Calculated properties

Q: What does r²SCAN give for a Ge interstitial defect in diamond cubic Si [Fd-3m] (spin state with total moment 0 μB for defect charge 0 and 1 μB for defect charge -1) (remark: one charge would lose its carrier to a band)?
A: The generalized coordinate change ΔQ, charge states 0/-1 is 1.11 amu^½ Å and the largest atom displacement on changing charge state, 0/-1 is 0.07 Å.

Q: What does HISS give for Ru on Hf's site in monoclinic HfO2 [P21/c] (net spin 3 μB at charge +1 and 2 μB at charge 0)?
A: The generalized coordinate change ΔQ, charge states +1/0 is 1.67 amu^½ Å and the largest atom displacement on changing charge state, +1/0 is 0.14 Å.

Q: What does r²SCAN give for substitutional S on the O site in InGaZnO₄ (indium gallium zinc oxide) [P2/m] (cation-ordered structure, O site coordinated by 2 Ga + 2 Zn, average distance 2.03 Å, total magnetic moment 1 μB for q = +1 and 0 μB for q = 0, metastable configuration for q = 0) (remark: one charge is never the lowest (negative U))?
A: The generalized coordinate change ΔQ, charge states +1/0 is 1.74 amu^½ Å and the largest atom displacement on changing charge state, +1/0 is 0.08 Å.

Q: What does HSE give for interstitial Fe in 4H-SiC [P63mc] (net spin 1 μB at charge -1 and 0 μB at charge -2)?
A: The generalized coordinate change ΔQ, charge states -1/-2 is 0.76 amu^½ Å and the largest atom displacement on changing charge state, -1/-2 is 0.06 Å.

Q: What does HISS give for substitutional Ir on the Si site in quartz (SiO₂) [P3₂21] (total spin moment of 2 μB in the +1 charge state and 3 μB in the 0 charge state, with a metastable structure in the +1 charge state)?
A: The generalized coordinate change ΔQ, charge states +1/0 is 4.18 amu^½ Å and the largest atom displacement on changing charge state, +1/0 is 0.33 Å.

Q: What does HISS give for substitutional Os on the Zr site in m-ZrO₂ (spin state with total moment 2 μB for defect charge +2 and 3 μB for defect charge +1)?
A: The generalized coordinate change ΔQ, charge states +2/+1 is 4.84 amu^½ Å and the largest atom displacement on changing charge state, +2/+1 is 0.53 Å.

Q: What does r²SCAN give for substitutional Sb on the N site in wurtzite GaN (spin state with total moment 1 μB for defect charge +1 and 0 μB for defect charge 0)?
A: The generalized coordinate change ΔQ, charge states +1/0 is 1.38 amu^½ Å and the largest atom displacement on changing charge state, +1/0 is 0.08 Å.

Task: estimate the DD-r²SCAN result for substitutional Ge on the Si site complexed with a vacant N site in beta-Si₃N₄ (N site surrounded by 3 Si atoms averaging 1.74 Å away, m_tot(q = -1) = 0 μB, m_tot(q = -2) = 1 μB, q = -1 not in its ground-state configuration).
Answer: generalized coordinate change ΔQ, charge states -1/-2 2.00 amu^½ Å and largest atom displacement on changing charge state, -1/-2 0.20 Å

Task: estimate the HSE result for substitutional S on the O site in sapphire (Al₂O₃) (spin state with total moment 1 μB for defect charge +5 and 0 μB for defect charge +4) (remark: it has rearranged away from the named sites; an unsure charge correction).
Answer: generalized coordinate change ΔQ, charge states +5/+4 2.24 amu^½ Å and largest atom displacement on changing charge state, +5/+4 0.28 Å

Task: estimate the HSE result for H interstitial close to the Si(001)/Si₂N₂O interface (site in a-Si₂N₂O at 4.3 Å from interface no. 2, bound to 1 N in the +1 state and to 2 Si in the -1 state) (remark: one site in one model; one charge is only metastable; its depth differs with its charge; this method missed its lab check; includes rebonding).
Answer: offset ΔQ of the potential energy minima in the configuration coordinate diagram, +1/-1 4.1 amu^½ Å

Q: What does r²SCAN give for substitutional Ga on the P site in zinc blende InP (spin state with total moment 2 μB for defect charge +2 and 3 μB for defect charge +1) (remark: one charge is never the lowest (negative U); the same atoms are lower as another defect; the spin is unsure; one charge would lose its carrier to a band)?
A: The generalized coordinate change ΔQ, charge states +2/+1 is 2.33 amu^½ Å and the largest atom displacement on changing charge state, +2/+1 is 0.11 Å.

Q: What does HSE give for substitutional Ru on the Al site in wurtzite AlN (spin state with total moment 1 μB for defect charge 0 and 2 μB for defect charge -1) (remark: the spin is unsure)?
A: The generalized coordinate change ΔQ, charge states 0/-1 is 1.05 amu^½ Å and the largest atom displacement on changing charge state, 0/-1 is 0.13 Å.

Q: What does r²SCAN give for a vacant O site in zircon-type HfSiO₄ (spin state with total moment 1 μB for defect charge +1 and 0 μB for defect charge 0) (remark: one charge is never the lowest (negative U))?
A: The generalized coordinate change ΔQ, charge states +1/0 is 3.19 amu^½ Å and the largest atom displacement on changing charge state, +1/0 is 0.25 Å.

Q: What does r²SCAN give for interstitial B in zinc-blende SiGe [F-43m] (an ordered alloy, net spin 1 μB at charge 0 and 0 μB at charge -1, in a metastable form at charge 0) (remark: one charge is never the lowest (negative U))?
A: The generalized coordinate change ΔQ, charge states 0/-1 is 4.43 amu^½ Å and the largest atom displacement on changing charge state, 0/-1 is 0.46 Å.